Simulation summary

- V2PTe2 in R-3m: r2SCAN+rVV10 (remark: the magnetic order is undecided) net magnetic moment μ 0.00 Bohr magnetons per atom